First-principles data

Within HSE06 ΔSCF on r2SCAN geometries, a Mg–Cl defect pair (Mg(Ga)–Cl(O)) in beta-Ga2O3 (C2/m, #12) (charge 0, on the Ga site with 6 O at 1.94 to 2.07 Å and the O site with 3 Ga at 1.84 to 1.94 Å, atom: Ga with 3 O at 1.80 to 1.82 Å and 1 Cl at 2.24 Å, 2.2 Å from the defect) (remark: such values missed their lab check, which had only other elements) is found to have a Ga 2p core-level shift relative to the same site in the perfect crystal of 0.65 eV and a Ga 2p binding energy minus its site-averaged value in the defect-free lattice of 0.70 eV.